SiH2Cl2(ads) → SiHCl2(ads) + H(ads) on NbSi2(10-12) (Si termination, Br precoverage 6.5 nm⁻²), 1.53 nm² cell by harmonic transition-state theory on rev-vdW-DF2 (remark: this method missed its lab check on clean surfaces' barriers; the surface itself rearranges; the layer rearranges into a higher form than its reference, and a lower one may exist) -> log10 of the backward rate constant in s⁻¹ (300 °C, per site at unit coverages) 7.2, log10 of the reaction probability per collision from the gas (300 °C, if the layer doesn't block it) -10.7
InGaZnO4 [P2/m], Sn on Ga's site next to a vacancy of Ga, with its cations ordered, net spin 1 μB at charge -1 and 0 μB at charge -2 by hybrid DFT (HSE06) (remark: one charge is never the lowest (negative U); such values missed their lab check) -> relaxation energy (charge -1, from the geometry of charge -2) 0.75 eV, Huang Rhys factor (charge -1, from the geometry of charge -2) 25, effective phonon energy (charge -1, along the -1/-2 configuration coordinate) 23 meV, relaxation energy (charge -2, from the geometry of charge -1) 1.18 eV, Huang Rhys factor (charge -2, from the geometry of charge -1) 35, effective phonon energy (charge -2, along the -1/-2 configuration coordinate) 30 meV
β-Ga2O3 [C2/m], Be on Ga's site next to Cl on O's site, charge +1, spin 1/2, on the Ga site with 4 O at a mean 1.84 Å and the O site with 3 Ga at a mean 1.91 Å, about C1 symmetry, nucleus: Ga with 4 O at 1.81 to 1.89 Å, 3.16 Å from the atom with the most spin by r2SCAN on HSE06 geometries (remark: the isotropic part lacks core polarization; in a test radical the isotropic part was over 25% off the all-electron value) -> isotropic ⁶⁹Ga hyperfine coupling a -39.4 MHz, axial ⁶⁹Ga hyperfine coupling b (A∥ = a + 2b) 0.82 MHz
amorphous In-Ga-Zn oxide (In:Ga:Zn = 2:1:2), In atom (neighbours O at 2.06, 2.11, 2.19, 2.26, 2.29 and 2.49 Å; nearest metal Ga at 2.86 Å; 5.68 Å from the defect) at an O vacancy holding one H (charge 0; as H on metal; the missing O was bonded to 2 In and 1 Zn; nearest metals Zn at 1.8 Å, In at 2.2 Å, In at 2.3 Å, Zn at 2.9 Å and Ga at 3.5 Å) by HSE06 on r2SCAN geometries (remark: not checked against measurements; a learned potential made the glass; it may ionize in a larger cell; this method's Ga and In couplings were 30 to 70% too small in two measured radicals; the isotropic part lacks core polarization; this form is never the stable one in HSE06) -> isotropic ¹¹⁵In hyperfine coupling 179 MHz, principal ¹¹⁵In hyperfine value (smallest in size) 173 MHz, principal ¹¹⁵In hyperfine value (middle in size) 173 MHz, principal ¹¹⁵In hyperfine value (largest in size) 190 MHz
alpha-Al2O3 [R-3c], hafnium replacing aluminum adjacent to hafnium replacing aluminum (Hf_{Al}–Hf_{Al}), charge +1, spin 1/2, about D3 symmetry, nucleus: Al with 6 O at 1.81 to 2.00 Å, 2.92 Å from the atom with the most spin, mean of 6 alike by r2SCAN on HSE06 geometries -> quadrupole coupling eQVzz/h of ²⁷Al 2.36 MHz, net spin on the atom (in its Voronoi cell) 0.002 electrons
clean W(110) surface, Hf atom (bonded to 3 N and C, and to 3 W of the surface) of intact adsorbed HfCp(NMe2)3, coverage 0.88 per nm² by r2SCAN on r2SCAN+rVV10 geometries (remark: partly dissociated, with a bond stretched by over 18%) -> Bader charge of Hf (ground state) 2.06 e, Bader charge of Hf (with the core hole, counting its charge) 1.72 e, adsorbate's gain of Bader electrons with the core hole (which overstates the charge transfer) 1.14
Mo(N(CH3)2)4 adsorbed on Mo(110) precovered with 9.1 CO per nm², 1.75 nm² cell by optB88-vdW//rev-vdW-DF2 (remark: the same calculation in rev-vdW-DF2 missed its lab check on clean surfaces) -> adsorption energy (negative if bound) -3.03 eV
c-Si, gallium at a substitutional site adjacent to interstitial chromium (Ga_{Si}–Cr_{i}), net spin 4 μB at charge +1 and 5 μB at charge 0 by DFT (r2SCAN) -> mass-weighted displacement ΔQ between the charge states (+1/0) 1.01 amu^½ Å, largest displacement of an atom between the charge states (+1/0) 0.06 Å
TiN [Fm-3m], ordered alloy with Sc on 1 of 8 Ti sites, neutral Ti7ScN8 cell of symmetry Fm-3m, in tension along [100], other stresses relaxed by DFT (PBEsol) (remark: not checked against measurements; earlier instabilities weren't tested; the pure host has one before its peak) -> ideal tensile strength (first peak of the true stress) 34.6 GPa, engineering tensile strain at the peak stress 15 %, change in the ideal tensile strength from the pure host's -2.6 %
atomic H adsorbed on Si-terminated CoSi2(111) precovered with 2.7 Me-amd per nm², 1.49 nm² cell, Me-amd: N,N'-dimethylacetamidinate by r2SCAN+rVV10//rev-vdW-DF2 (remark: the same calculation in rev-vdW-DF2 missed its lab check on clean surfaces; the layer rearranges into a lower form than its reference) -> formation energy (against H2(g)) -0.47 eV
B4 ZnO, silicon replacing zinc adjacent to the oxygen vacancy (Si_{Zn}–V_{O}), net spin 1 μB at charge +3 and 0 μB at charge +2 by HISS (remark: one charge is never the lowest (negative U); the pair isn't bound at some charges) -> mass-weighted displacement ΔQ between the charge states (+3/+2) 4.88 amu^½ Å, largest displacement of an atom between the charge states (+3/+2) 0.33 Å
a (110) superlattice of perovskite SrTiO3 and SrHfO3, 1 and 3 cation planes in turn, stress-free, space group P21 by r2SCAN+rVV10 (remark: not checked against measurements) -> calculated band gap 3.68 eV